| formula | space group | case | functional | remark | result |
|---|---|---|---|---|---|
| amorphous In-Ga-Zn oxide (In:Ga:Zn = 2:3:1) | - | Ga atom (bonded to 4 O; 3.44 Å from the defect) at an O vacancy holding one H (charge -1; as H on metal; the missing O was bonded to 2 In and 2 Ga; nearest metals In at 1.6 Å, In at 2.1 Å, Ga at 2.2 Å, Ga at 2.3 Å and Zn at 3.4 Å) | LAK on r2SCAN geometries | such values missed their lab check; a learned potential made the glass; metals trap two of the electrons, and in HSE06 such forms are almost never as stable as charge +1 | quadrupole coupling C_Q of ⁷¹Ga -19.5 MHz |
| non-crystalline Ga-Zn oxide of metal composition Ga:Zn = 2:1 | - | O atom (bonded to 2 Ga and 1 Zn; 3.48 Å from the defect) at an O vacancy holding two H (charge +2; as one H on metal and a hydroxyl; the missing O was bonded to 2 Ga and 1 Zn; nearest metals Zn at 1.7 Å, Ga at 1.8 Å, Ga at 3.1 Å, Ga at 3.3 Å and Ga at 3.3 Å) | r2SCAN meta-GGA | not checked against measurements; a learned potential made the glass; includes a lasting rearrangement of the glass; without the cell's charged background, about 0.2 eV higher per unit of positive charge; with the core hole its sign may differ | initial-state O 1s binding-energy shift (relative to its element's mean in the defect-free film) -0.32 eV; initial-state O 1s binding-energy shift (relative to the same atom without the defect) -0.31 eV |
| the gas-phase dissociative ionization e⁻ + PMe2(SiMe3) → PMe2 + SiMe3⁺ + 2 e⁻ | - | - | r2SCAN-D4//ωB97X-D3(BJ) | not checked against measurements | thermochemical threshold energy at 0 K 9.11 eV |
| zinc-blende ZnSe | - | complex of In replacing Zn and a H interstitial defect, q = 0, C3v | r2SCAN meta-GGA | - | bond length H-In (at the defect, 64-site cell, one k-point) 1.802 Å; net spin moment 0 μB |
| α-cristobalite SiO₂(101) surface with 4.9 single silanol groups per nm² | - | band of the C-C stretch of CH3 bonded to C (mixed with the torsion of OH bonded to Si; the lower in wavenumber of 2 such; one mode per cell) at the reacting site after the step O-HfCl3* + tBuOH → O-HfCl2(OtBu)* + HCl (earlier: HfCl4 binds at O-H and loses Cl as HCl), computational cell 1.6 nm² in area | DFT (PBEsol) | not checked against measurements; the product may have lower forms | infrared intensity (per cell, field normal to the surface) 2.6 km/mol |
| AlN(10-10), with one OH on each top Al and one H on each top N | - | etch step *NH + HCl(g) → Cl (held as an anion, near the surface but with no covalent bond to it) + *NH-H (HCl splitting its H-Cl bond), 0.93 nm² cell | r2SCAN+rVV10 | not checked against measurements; other bonds change too; the surface is metastable, as it has a lower form | reaction energy (from the separated reactants to the product) -0.82 eV |
| amorphous In-Ga-Zn-O (In:Ga:Zn = 2:1:2) | - | O atom (neighbours Zn at 2.01 Å (which has 4 O), In at 2.07 Å (4 O), In at 2.23 Å (6 O), In at 2.30 Å (6 O); 3.77 Å from the defect) at an O vacancy holding one H (charge -1; as H on metal; the missing O was bonded to 2 In and 1 Ga; nearest metals Ga at 1.6 Å, In at 1.6 Å, In at 2.8 Å, Ga at 3.2 Å and Zn at 3.5 Å) | LAK ΔSCF on r2SCAN geometries | not checked against measurements; a learned potential made the glass; it may ionize in a larger cell; metals trap two of the electrons, and in HSE06 such forms are almost never as stable as charge +1; without the cell's charged background, about 0.2 eV higher per unit of positive charge | core-level O 1s binding-energy shift (relative to its element's mean in the defect-free film) 0.33 eV |
| AlSc | Pm3̄m | Ar bound to the Al vacancy, 8 Sc and 1 Al around Ar, counting the energy to form the vacancy, Ar dissolved from its own gas, removed Al placed in a pure Al reservoir | r2SCAN+rVV10 on rescaled r2SCAN geometries | not checked against measurements | solution energy (without zero-point energy) 5.48 eV; solution energy (with zero-point energy from r2SCAN) 5.51 eV |
| H-decorated O vacancy close to the interface of Si₄O₅N₂ on Si(001) | - | 0.6 Å into the a-Si₄O₅N₂ from interface 1 | HSE06 hybrid DFT | one site in one model; this method missed its lab check | isotropic Si-29 hyperfine coupling of the atom with the most spin (charge state 0) -445.2 MHz |
| AlGa₃P₄ | P4̄3m | Nb replacing Ga, ordered alloy | r2SCAN with HSE06 band edges | - | zero phonon line (electron capture at charge +1) 1.54 eV; relaxation energy (electron capture at charge +1) 0.12 eV; emission width at 300 K (electron capture at charge +1) 0.18 eV |
| amorphous In-Ga-Zn-O (In:Ga:Zn = 10:1:1) | - | O atom (bonded to 3 In; 1.79 Å from the defect) at interstitial H (charge +1; as a hydroxyl; nearest metals Zn at 2.5 Å, In at 2.8 Å, In at 2.9 Å, In at 3.0 Å and In at 3.0 Å) | r2SCAN meta-GGA | not checked against measurements; a learned potential made the glass; the structure isn't a minimum in HSE06; includes a lasting rearrangement of the glass; without the cell's charged background, about 0.2 eV higher per unit of positive charge; with the core hole its sign may differ | initial-state O 1s binding-energy shift (relative to its element's mean in the defect-free film) 0.03 eV; initial-state O 1s binding-energy shift (relative to the same atom without the defect) 0.20 eV |
| the aqueous cleavage of the Ga-O bond of Ga(OH)2(H2O)-OZn(OH)(H2O)2 (a cluster model of an oxide of In, Ga, Zn or Sn, such as IGZO or ITO) by H2O2 (keeping its O-O bond) | - | 3 further explicit waters, etchant at 1 mol/L, a path on which the metal first binds the new group | LC-ωPBE-D3(BJ)/SMD//B3LYP-D4 | this method missed its lab check; the change with temperature is unreliable; the metal has fewer neighbors than in many solids, so may react far more easily than its film; the metal may hold too few waters; ωB97M-V's barriers on metals are below measured ones; forms with a further bridge, which can be much lower, were left out | log10 of the Eyring rate per bond in s⁻¹ (80 °C, 1 mol/L of etchant) 5.4 |